Simulation summary

crystal, symmetry, case, functional, remark, overall energy of reaction per atom etched [eV]
amorphous HfO₂ (6.7 F nm⁻²), -, "reaction Hf* + 4 F* + HCOOH(g) → Hf vacancy + HfF3(HCOO)(g) + HF(g) at a top Hf atom (originally bonded to 5 F and 1 O), surface area of 1.19 nm² per cell", r2SCAN+rVV10, "this method missed its lab check on which materials etch; one patch of a glass that a learned potential made; the surface is metastable, as it has a lower form", 4.49
HfOF₂ in amorphous form, -, "reaction Hf* + 4 F* + 2 CH4(g) → Hf vacancy + HfF2(CH3)2(g) + 2 HF(g) at a top Hf atom (originally bonded to 6 F), surface area of 1.39 nm² per cell", RPBE//r2SCAN+rVV10, r2SCAN+rVV10 missed its lab check on which materials etch; one site of one small amorphous model, 5.31
crystalline Ru, P63/mmc, etch reaction Ru(s) + 2 CO(g) → Ru(CO)2(g), RPBE//r2SCAN+rVV10, only r2SCAN+rVV10 has a lab check's verdict, 1.78
AlOF in amorphous form, -, "reaction Al* + 3 F* + 3 HI(g) → Al vacancy + AlI3(g) + 3 HF(g) at a top Al atom (originally bonded to 4 F and 2 O), with surface reconstruction, 1.39 nm² surface cell", ωB97M-V//r2SCAN+rVV10, r2SCAN+rVV10 missed its lab check on which materials etch; one site of one small amorphous model, 6.37
AlF₃ bulk, R-3c, etch reaction AlF3(s) + TMEDA(g) → AlF3(TMEDA)(g) (TMEDA = tetramethylethylenediamine), r2SCAN+rVV10, -, 1.12
(011̄2) facet of InF₃, -, "reaction In* + 3 F* + 3 HNMe2(g) → In vacancy + In(NMe2)3(g) + 3 HF(g) at a top In atom (originally bonded to 6 F), surface area of 1.17 nm² per cell", r2SCAN+rVV10, this method missed its lab check on which materials etch, 6.88
In₂O₃ bulk, Ia-3, etch reaction 1/2 In2O3(s) + 3 HCl(g) + NMe3(g) → InCl3(NMe3)(g) + 1.5 H2O(g), rev-vdW-DF2//r2SCAN+rVV10, only r2SCAN+rVV10 has a lab check's verdict; the last uptake includes an O atom's return to its site, -1.79
(001) facet of SnF₄, -, "reaction Sn* + 4 F* + 3 SiCl4(g) → Sn vacancy + SnFCl3(g) + 3 SiFCl3(g) at a top Sn atom (originally bonded to 6 F), surface area of 1.65 nm² per cell", ωB97M-V//r2SCAN+rVV10, r2SCAN+rVV10 missed its lab check on which materials etch, 1.51
"fluorinated beta-Ga₂O₃(010), 11.6 F/nm²", -, "reaction Ga* + 3 F* + 3 Si(CH3)3(OCH3)(g) → Ga vacancy + Ga(OCH3)3(g) + 3 SiF(CH3)3(g) at a top Ga atom (originally bonded to 3 F and 2 O), surface area of 1.37 nm² per cell", RPBE//r2SCAN+rVV10, "r2SCAN+rVV10 missed its lab check on which materials etch; the surface is metastable, as it has a lower form", 1.34
crystalline Cu, Fm-3m, etch reaction Cu(s) + 2 HCl(g) + 2 NH3(g) → CuCl2(NH3)2(g) + H2(g), RPBE//r2SCAN+rVV10, only r2SCAN+rVV10 has a lab check's verdict, -0.50
β-ZrF₄(100) with one extra ZrF₄ unit, -, "reaction Zr* + 4 F* + 4 Al(CH3)3(g) → Zr(CH3)4(g) + 4 AlF(CH3)2(g) at the added Zr atom (originally bonded to 6 F), surface area of 1.54 nm² per cell", r2SCAN+rVV10, this method missed its lab check on which materials etch, 3.36
amorphous Al2O3 with 7.2 F per nm², -, "reaction Al* + 3 F* + SiI4(g) → Al vacancy + AlF2I(g) + SiFI3(g) at a top Al atom (originally bonded to 2 O and 2 F), 1.11 nm² cell", HSE06-D3(BJ)//r2SCAN+rVV10, "r2SCAN+rVV10 missed its lab check on which materials etch; one patch of a glass that a learned potential made; the surface is metastable, as it has a lower form", 3.05
GaF₃ bulk, R-3c, etch reaction GaF3(s) + 2 Hacac(g) → GaF(acac)2(g) + 2 HF(g), r2SCAN+rVV10, -, 1.80
MgCl2(10-14), -, "reaction Mg* + 2 Cl* + CO(g) → Mg vacancy + MgCl2(CO)(g) at a top Mg atom (originally bonded to 5 Cl), 1.56 nm² cell", rev-vdW-DF2//r2SCAN+rVV10, not checked against measurements, 2.65
(110) facet of ZnF₂, -, "reaction Zn* + 2 F* + HI(g) → Zn vacancy + ZnFI(g) + HF(g) at a top Zn atom (originally bonded to 5 F), surface area of 1.65 nm² per cell", r2SCAN+rVV10, this method missed its lab check on which materials etch, 3.09
(100) facet of HfF₄, -, "reaction Hf* + 4 F* + H(Me2amd)(g) → Hf vacancy + HfF3(Me2amd)(g) + HF(g) (Me2amd = N,N'-dimethylacetamidinate) at a top Hf atom (originally bonded to 6 F), surface area of 1.52 nm² per cell", RPBE//r2SCAN+rVV10, r2SCAN+rVV10 missed its lab check on which materials etch, 1.26